Computed values

Y-Pd-Ga compound Y2PdGa7 (space group P4mm), neutral Y vacancy (next to 16 Ga), 30-atom cell, from the pure elements | r2SCAN | ΔEf 2.70 eV